DFT results

rev-vdW-DF2 gives Co ad-cluster of 2 atoms on Si(110) with full H termination, one H to each top Si atom (minimum-energy geometry found, adsorbate–surface reaction allowed) (remark: the same calculation in r2SCAN+rVV10 missed its lab check; it reacts with the surface, and a lower structure may well be missing) a −E_form per atom of the adsorbed cluster, relative to isolated adatoms (positive = stable) of 0.41 eV, a formation energy per atom with respect to bulk metal of 1.56 eV and a cluster binding energy per atom with respect to atoms in vacuum (> 0 if bound) of 3.61 eV. r²SCAN+rVV10 predicts that a 4-atom Ag cluster on θ-TaN(0001), with a full layer of NH in the places of the next N (lowest form found, unreacted with the surface) (remark: this method missed its lab check; a larger cell may hold a lower, longer shape; the program warned about an electronic state; the slab's magnetism may be an artefact; a cluster changed between flat and heaped in this method; an idealized termination) has a −E_form per atom of the adsorbed cluster, relative to isolated adatoms (positive = stable) of 1.11 eV, a ΔE for detaching one adatom to infinite separation on the surface of 1.27 eV, a formation energy per atom with respect to bulk metal of 1.53 eV, a cluster binding energy per atom with respect to atoms in vacuum (> 0 if bound) of 1.64 eV and a ΔE of fission into supported clusters of size 2 and 2 of 1.11 eV.